Simulation summary

wurtzite GaN (P63mc), Al on Ga's site next to interstitial Li, charge +1, atom: Al with 4 N at 1.89 to 1.92 Å, part of the defect by r²SCAN → Al Bader charge q (ground state) 2.41 e
AlN(0001) with a 3:4 ratio of adsorbed F to top-layer Al, surface Al atom (bonded to 3 N, and to N of the adsorbate; 1.7 Å below the adsorbate-free surface's top heavy atom) beside intact adsorbed pyridine, coverage 1.00 per nm² by r2SCAN on r2SCAN+rVV10 geometries (remark: the slab has an unscreened polarization field; a bond of the surface opens) → ground-state QTAIM charge of Al 2.41 e, Bader charge of Al with the core hole (hole charge included) 2.69 e